Calculated properties

crystal; space group; system; functional; remark; result; experiment
the gas-phase protolysis TaBr5 + HI → TaBr4I + HBr; -; -; ωB97M-V//ωB97X-D3(BJ); this method missed its lab check on transition metals' reaction enthalpies; "heat of reaction ΔH at 298 K 13.3 kJ mol⁻¹; ΔrG(100 °C, 1 bar) 10.5 kJ mol⁻¹; ΔrG(200 °C, 1 bar) 9.9 kJ mol⁻¹; ΔrG(300 °C, 1 bar) 9.4 kJ mol⁻¹; ΔrG(400 °C, 1 bar) 8.8 kJ mol⁻¹"; -
gas-phase dissociative ionization e⁻ + nHexNH2 → NH2CH2CH2CH2CH2⁺ (rearranged) + C2H5 + 2 e⁻; -; parent molecule: hexylamine; r2SCAN-D4//ωB97X-D3(BJ); -; thermochemical threshold Eth(0 K) 8.58 eV; -
tetragonal (P42/nmc) HfO2 with Ta on 6.25% of the cation sites and N on 3.12% of the anion sites; -; stress-free, one quasi-random Hf30Ta2O62N2 cell; HSE06; "not checked against measurements; the tetragonal cell is distorted, and is tetragonal only on average"; "minimum pseudocubic lattice parameter 5.066 Å; intermediate pseudocubic lattice parameter 5.095 Å; longest pseudocubic lattice constant 5.236 Å"; -
gas-phase reaction InMe2(vinyl) → InHMe2 + C2H2; -; -; PBE0-D3(BJ); not checked against measurements; "heat of reaction at 298 K (ΔH, negative if exothermic) 176.1 kJ mol⁻¹; ΔS of reaction at T = 298 K and p = 1 bar 133 J/(mol K)"; -
bond scission in a free GaCl₂(PH₃) molecule to form GaCl₂ and PH₃; -; -; r2SCAN-D4//ωB97X-D3(BJ); not checked against measurements; BDE(0 K) 0.52 eV; -
amorphous In2O3; -; "O atom (bonded to 4 In; to 3 In without the defect; 2.86 Å from the defect) at interstitial H (charge -1; as H on metal; nearest metals In at 1.9 Å, In at 2.0 Å, In at 2.8 Å, In at 2.8 Å and In at 3.3 Å)"; r2SCAN; "not checked against measurements; a learned potential made the glass; usually not the lowest form at this charge; without the cell's charged background, about 0.2 eV higher per unit of positive charge; with the core hole its sign may differ"; "ΔEB(O 1s, initial state) with respect to the pristine-film O average -0.33 eV; initial-state O 1s core-level binding energy shift relative to the same atom in the defect-free structure -0.09 eV"; -
Si-face 4H-SiC(0001) with 1 ML of H in on-top sites; -; "Si atom (in C3H9Si; bonded to 3 C, and to Si of the surface) of the adsorbed product of the step Si-H* + SiMe3(NMe2) → Si-SiMe3* + HNMe2, adsorbed at a surface density of 1.02 × 10¹⁴ per cm²"; r2SCAN on r2SCAN+rVV10 geometries; the product may have lower forms; "Q_Bader of Si (ground state) 2.15 e; Bader charge on Si in the core-hole state, including the charge of the hole 0.96 e; gain in QTAIM electron population of the adsorbate due to the core hole (exaggerates the charge transfer) 0.77"; -
amorphous SiO₂ surface at a coverage of 4.1 OH per nm²; -; "C atom (bonded to H, C and N; one of 2 alike) of intact adsorbed 1,3-dimethylimidazol-2-ylidene, adsorbed at a surface density of 0.69 × 10¹⁴ per cm²"; r2SCAN ΔSCF on r2SCAN+rVV10 geometries; "its lab check passed, but had no case like this; one small patch, and a learned potential made the glass; the surface is metastable, as it has a lower form; at best metastable, as a reacted form is lower"; C 1s BE (vs. E_vac of the adsorbate-free surface, one-point calibration to experiment) 292.09 eV; -
non-crystalline Si₃N₄ with 4.3 surface NH₂ and 4.3 surface NH per square nanometer; -; "HfI4 adsorbed on a full inhibitor layer of butanal (bound by butanal → C4H8O*; 0.9 per nm²), 1.16 nm² surface unit cell"; transition-state theory on r2SCAN+rVV10; "not checked against measurements; one patch of a glass that a learned potential made; the slab has a lower form; with estimated vibrations"; "Arrhenius activation energy of molecular desorption at 250 °C 1.77 eV; log10(A_des / s⁻¹) for molecular desorption at 250 °C 19.4; log10 k_des (k_des in s⁻¹) for desorption of the intact molecule at 150 °C -1.7; log10 k_des (k_des in s⁻¹) for desorption of the intact molecule at 250 °C 2.3; log10 k_des (k_des in s⁻¹) for desorption of the intact molecule at 350 °C 5.1"; -
gas-phase reaction Sn(iPr-fmd)2 → Sn(iPr-fmd) + iPr-fmd; -; iPr-fmd: N,N'-diisopropylformamidinato; ωB97M(2)//PBE0-D3(BJ); not checked against measurements; bond dissociation enthalpy (BDE) at 298 K 315.9 kJ mol⁻¹; -
the reaction Al(CH3)Cl* → AlCl* + CH3* on Co(0001); -; -; rev-vdW-DF2; "this method missed its lab check; no saddle, as the path falls straight to the products"; proposed-path barrier height above the adsorbed initial state 0.19 eV; -
wurtzite BeO; P6₃mc; -; r2SCAN + Boltzmann transport (3- and 4-phonon and isotope scattering); not checked against measurements; "phonon thermal conductivity normal to the c-axis at 300 K 352 W m-1 K-1; c-axis lattice thermal conductivity κL at 300 K 357 W m-1 K-1"; thermal conductivity 272 W/(m K) (ceramic, 300 K, 2% porosity)
Ru(0001) with one hcp-bound O atom per four top-layer Ru atoms (2×2 periodicity); -; "surface O atom (bonded to 2 Ru, and to Si of the adsorbate; 0.6 Å above the adsorbate-free surface's top heavy atom) beside reacted SiCl4 (split into Cl2Si (on O and Ru) and 2 × Cl (on Ru)), adsorbed at a surface density of 0.99 × 10¹⁴ per cm²"; r2SCAN on r2SCAN+rVV10 geometries; other products may be lower; "Q_Bader of O (ground state) -1.31 e; Bader charge on O in the core-hole state, including the charge of the hole -0.87 e"; -
Si0.5Ge0.5(100)-(2×1), with one H on each dimer atom, after replacing 4.9 H per nm² by Cl; -; removal of one surface atom as GeCl4(g), 1.23 nm² cell; RPBE//r2SCAN+rVV10; "not checked against measurements; an upper bound; one random arrangement of the alloy"; minimum removal energy over the sites sampled, any ligands coming from the surface 5.36 eV; -
aqueous Si(GeH₃)₂F-GeH₃ + HF reaction (Si–Ge cleavage, SiGe cluster model); -; microsolvated by 3 extra waters, 1 mol/L etchant, associative route; r2SCAN-D4/SMD//B3LYP-D4; this method missed its lab check; "ΔGRC relative to isolated reactants (T = 25 °C) 31.2 kJ mol⁻¹; relative Gibbs free energy of TS1 (Si-F bond forming and 2 H transfers, 25 °C, separated reactants set to zero) 30.8 kJ mol⁻¹; ΔG(separated reactants → intermediate adduct) at 25 °C 30.6 kJ mol⁻¹; G_rel of transition state 2 (H transfer and Si–Ge bond rupture, 25 °C, zero at the isolated reactants) 76.8 kJ mol⁻¹; ΔGPC relative to isolated reactants (T = 25 °C) -46.5 kJ mol⁻¹"; -
NaCl(211) surface; Fm3̄m; 16.0 Å thick slab, relaxed (1×1) surface cell, cleaved between planes 1.14 Å apart, both surfaces terminated by Na and Cl, Cl atom 1.82 Å below the topmost atom; r2SCAN; -; "outward displacement from the ideal bulk position 0.09 Å; lateral atomic relaxation from the bulk-truncated position 0.10 Å; partial charge from Bader analysis -0.88 e; d_min(Cl-Na) 2.747 Å"; -